DFT results

Fe<sub>4</sub>CoGa<sub>5</sub> (P4/mmm, #123) by DFT (PBEsol) => formation enthalpy -0.19 eV atom⁻¹
CsLiHg4Bi2 (P3m1) by DFT (r2SCAN) => formation enthalpy -0.20 eV atom⁻¹
BaYLiS<sub>3</sub> (P2<sub>1</sub>/m, #11) by DFT (r2SCAN) => formation enthalpy -2.25 eV atom⁻¹
Cd2SSe (Cccm) by DFT (PBEsol) (remark: doubtful: it relaxed to a cell whose proportions differ from the given one's by over 8%) => formation enthalpy -0.49 eV atom⁻¹
GaInO3 (P2/m) by DFT (PBEsol) => formation enthalpy -1.54 eV atom⁻¹
LaY<sub>3</sub>Si<sub>4</sub> (Cm, #8), Cm chemical order, 39% hetero-pairs by PET-OMAD-S (machine-learned potential) => formation enthalpy -0.85 eV atom⁻¹
KNaZnCdBiSb (P3m1, #156) by r2SCAN+D3(BJ) (remark: doubtful: it includes the strain energy of another functional's geometry) => formation enthalpy -0.37 eV atom⁻¹
Pt<sub>6</sub>InAl (P4/mmm, #123) by r2SCAN+SOC => formation enthalpy -0.54 eV atom⁻¹
TiW<sub>4</sub> (I4/m, #87) by RPA@r2SCAN => formation enthalpy -0.04 eV atom⁻¹
V<sub>4</sub>RhPt (F-43m, #216) by SCAN (remark: doubtful: it includes the strain energy of another functional's geometry) => formation enthalpy -0.37 eV atom⁻¹
Nb<sub>2</sub>WSe<sub>6</sub> (C2/m, #12) by rVV10 => formation enthalpy -0.62 eV atom⁻¹
Mg<sub>2</sub>CdSnSe<sub>4</sub> (C2, #5) by DFT (PBEsol) => formation enthalpy -0.82 eV atom⁻¹
ZnSnAs<sub>2</sub> (Ama2, #40) by DFT (r2SCAN) => formation enthalpy -0.24 eV atom⁻¹ [expt.: ZnSnAs2 (I-42d): formation enthalpy = -58.6 kJ/mol]
Pb2Ca2SbBiSe (I4mm) by DFT (PBEsol) => formation enthalpy -0.57 eV atom⁻¹
BaPtGe<sub>3</sub> (I4mm, #107) by DFT (PBEsol) => formation enthalpy -0.71 eV atom⁻¹
CuGa<sub>2</sub>PSe<sub>2</sub> (I-4m2, #119) by PET-OMAD-S (machine-learned potential) => formation enthalpy -0.44 eV atom⁻¹
MgHg<sub>4</sub>Zn<sub>2</sub>Se<sub>7</sub> (Imm2, #44) by PBEsol+D3 (remark: doubtful: it includes the strain energy of another functional's geometry) => formation enthalpy -0.43 eV atom⁻¹
Mg<sub>4</sub>PtPdGe<sub>2</sub> (P-6m2, #187) by RPA@r2SCAN => formation enthalpy -0.51 eV atom⁻¹
Pt<sub>2</sub>PdMn<sub>3</sub> (P3m1, #156) by hybrid DFT (HSE06) (remark: not the ground state) => formation enthalpy -0.32 eV atom⁻¹
Ag2TcFCl5 (I4mm) by WC (remark: doubtful: it includes the strain energy of another functional's geometry) => formation enthalpy -0.72 eV atom⁻¹
AlYZn<sub>2</sub> (Fm-3m, #225) by OFR2 => formation enthalpy -0.31 eV atom⁻¹
VAu<sub>6</sub>Cu (P4/mmm, #123) by MACE-MPA-0 (machine-learned potential) => formation enthalpy 0.04 eV atom⁻¹
Sc<sub>4</sub>Li<sub>3</sub>Zn (P4/mmm, #123) by MACE-MPA-0 (machine-learned potential) => formation enthalpy 0.06 eV atom⁻¹
ZnSnO<sub>3</sub> (P4/mbm, #127) by r2SCAN+D3(BJ) (remark: doubtful: it includes the strain energy of another functional's geometry) => formation enthalpy -1.48 eV atom⁻¹
CaB<sub>2</sub>Te<sub>4</sub> (I4/m, #87) by hybrid DFT (HSE06) => formation enthalpy -0.24 eV atom⁻¹
GeNb<sub>2</sub>C<sub>2</sub>Sn (I-4m2, #119) by PET-MAD-S 1.6 (machine-learned potential) (remark: doubtful: it relaxed to a cell whose proportions differ from the given one's by over 8%) => formation enthalpy 0.51 eV atom⁻¹
Sc4Te3S4 (C2/m) by PET-OMat-S (machine-learned potential) => formation enthalpy -1.49 eV atom⁻¹
W<sub>3</sub>SiC (Cmcm, #63) by DFT (r2SCAN) (remark: doubtful: it includes the strain energy of another functional's geometry) => formation enthalpy 0.02 eV atom⁻¹
HgAt<sub>2</sub> (I-42d, #122) by PET-MAD-S 1.6 (machine-learned potential) => formation enthalpy -0.43 eV atom⁻¹
Pb<sub>2</sub>CdSnSe<sub>2</sub>S<sub>2</sub> (Pm, #6) by SOGGA11 => formation enthalpy -0.46 eV atom⁻¹
Nb<sub>3</sub>Pt<sub>4</sub> (I4/mmm, #139) by PET-OMAD-S (machine-learned potential) => formation enthalpy -0.60 eV atom⁻¹
Cs<sub>3</sub>SbBr<sub>6</sub> (Fm-3m, #225) by MACE-MPA-0+D3(BJ) (machine-learned potential) => formation enthalpy -1.59 eV atom⁻¹